First-principles data

DFT (r2SCAN) gives a sheet of W4S3O5 (remark: without LO-TO splitting) a highest phonon wavenumber at q = 0 (without LO–TO splitting) of 684 cm^-1.
DFT (r2SCAN) predicts that monoclinic O6 Ti1 W1 Zn1 (Cm, monoclinic) has a calculated E_gap of 2.86 eV.
DFT (PBE) predicts that monoclinic Ge1 O8 Si2 Sn1 (Pm, monoclinic) (pressure: 7.5 GPa) has a harmonic average of the effective mass of holes over crystal directions of 1.436 mₑ.
DFT (r2SCAN) predicts that monoclinic Ag3 Ni3 Sn2 (Pm, monoclinic) has a volume per atom of 15.6 Å³/atom.
DFT (PBEsol) gives a free-standing 2D crystal of As (in-plane uniaxial ε = +3%, ⊥ shortest lattice translation) a calculated minimum direct band gap of 0.450 eV.
vdW-DF-cx gives PbO (Fm-3m) (remark: doubtful: the reference from which the result counts may be unsound) a total-energy difference E − E_Cmce of 77.28 meV atom⁻¹.
DFT (PBEsol) gives orthorhombic Mo6 W1 (Fmmm, orthorhombic) ((010) in-plane biaxial strain of -3%) a longest W bond length in the first coordination shell of 2.737 Å and an out-of-plane strain ε⊥ for the (010) orientation of 2.697 %.
DFT (r2SCAN) gives monoclinic Pb3 S1 Se2 (C2/m, monoclinic) ((001) in-plane biaxial strain of +1.2%) a volume per atom of 28.8 Å³/atom.
MACE-MPA-0 (machine-learned potential) predicts that tetragonal Au1 Ni2 Sn1 (P4/mmm, tetragonal) has an energy per atom referenced to the Fm-3m atomic arrangement of 20.57 meV atom⁻¹.
EAM (force field) gives tetragonal Co2 Fe1 Pd1 (P4mm, tetragonal) a volume per atom of 12.3 Å³/atom.
DFT (PBEsol) gives antiperovskite Sc3InN (Pm-3m) (-0.5% biaxial strain in the (001) plane) a calculated E_gap of 0.00 eV.
DFT (PBEsol) predicts that tetragonal C1 N1 Nb1 Zr1 (P4/mmm, tetragonal) (ordering with P4/mmm symmetry, 33% of pairs unlike) has a DOS within ~0.4 eV of EF of 0.380 states/eV per atom.